Ti_5 cluster on the clean GaN(10-10) surface, minimum-energy surface-parallel geometry; r2SCAN+rVV10; net Hirshfeld spin moment on the cluster: 3.8 μB